- monoclinic Ga2O3, pair made of an Al-for-Ga substitution and a Li-for-Ga substitution, charge -1, spin 1/2, on the Ga site with 4 O at a mean 1.84 Å and the Ga site with 6 O at a mean 2.00 Å, about C1 symmetry, nucleus: Ga with 6 O at 1.84 to 2.15 Å, 4.28 Å from the atom with the most spin: PBEsol on HSE06 geometries (remark: the isotropic part lacks core polarization) gallium-69 contact hyperfine constant -14.8 MHz, ⁶⁹Ga anisotropic hyperfine parameter b (A∥ = a + 2b) 0.29 MHz
- wurtzite GaN (P63mc), Fe on Ga's site next to Mg on Ga's site, charge -1, spin 5/2, about Cs symmetry, nucleus: Ga with 4 N at 1.94 to 1.95 Å, 3.18 Å from the atom with the most spin: HSE06 (remark: the isotropic part lacks core polarization) gallium-69 contact hyperfine constant 6.45 MHz, ⁶⁹Ga anisotropic hyperfine parameter b (A∥ = a + 2b) 0.91 MHz
- cubic GaAs, pair made of an O-for-As substitution and a Si-for-As substitution, charge -1, spin 1/2, about C1 symmetry, nucleus: Ga with 4 As at 2.45 to 2.46 Å, 4.05 Å from the atom with the most spin, the higher in isotropic coupling's size of 2 such: DD-PBE0 on HSE06 geometries (remark: this charge is never the stable one; the isotropic part lacks core polarization) gallium-69 contact hyperfine constant 144 MHz, ⁶⁹Ga anisotropic hyperfine parameter b (A∥ = a + 2b) 5.46 MHz